DFT results

When Au substituting for Rh in Mg2RhSn (space group P63/mmc) (1 in 8) is calculated with BEEF-vdW, the DOS near E_F (about ±0.4 eV) is 0.308 states/eV per atom. We ran r2SCAN on the (11-20) surface of IrF3 (space group R-3c) (7.4 Å film) and found that its theoretical direct gap E_g,dir is 0.663 eV. When the (010) face of barium metavanadate (BaV2O6) (space group C2/m, No. 12) (5.6-Å-thick slab) is calculated with r2SCAN, the EA is 3.8 eV. When YGaO3 (space group C2/c) is calculated with evGW0@r²SCAN, the theoretical largest spacing between adjacent energy levels near the Fermi level is 5.626 eV and the theoretical highest occupied to lowest unoccupied eigenvalue gap is 5.626 eV. When a neutral Pt vacancy (next to 4 Pt and 8 V) in V3Pt4Ni (space group Pmmm) (32-atom cell) is calculated with PBEsol, the DOS near E_F (about ±0.4 eV) is 1.052 states/eV per atom. When Mg3La4Ge (space group P4/mmm, No. 123) is calculated with r2SCAN, the formation energy is -0.3 eV atom⁻¹. We ran PBEsol on a HgGeSe(100) slab (space group P21/m, No. 11) (15.7-Å-thick slab) and found that its surface formation energy is 0.3 J m-2. When neutral V_O (site 4 of 4) in NaNpCO5 (space group Pmn21, No. 31) (32 atoms per supercell, pure elements as reference) is calculated with r2SCAN (remark: doubtful: it includes the strain energy of another functional's geometry), the ΔE_f is 4.8 eV.